[GGA-PBE] La2YScO6 in R3 (remark: doubtful): mean electron effective mass = 1.26 m_e
[GGA-PBE] RhIrO4 in Cmmm, neutral iridium-on-rhodium antisite defect, cell size N_atoms = 24: density of states within about 0.4 eV of the Fermi level = 0.511 states/eV per atom
[r²SCAN] Ti3NiSi4 in Pmc2_1: density of states within about 0.4 eV of the Fermi level = 0.499 states/eV per atom
[PET-OMat-S (machine-learned potential)] NiCuSb2 in P-3m1, (10-10) surface, 7.0 Å film: surface energy = 0.67 J/m2